Calculated properties

Compound	Symmetry	Theory	Remark	ΔE_mix vs. Immm Rb3AuBr2 and Immm Cs3AuBr2 [meV/atom]
monoclinic Cs3Rb3Au2Br4	#12	WC	doubtful: it includes the strain energy of another functional's geometry	3.039